First-principles data

[HSE06 on r2SCAN geometries] amorphous InGaZnO4 with a low mass density of 5.53 g cm⁻³, Ga atom (bonded to 4 O at 1.85 to 1.91 Å), defect-free, melt-quenched sample 1 (remark: such values missed their lab check; a learned potential made the glass): ⁷¹Ga C_Q = 14.5 MHz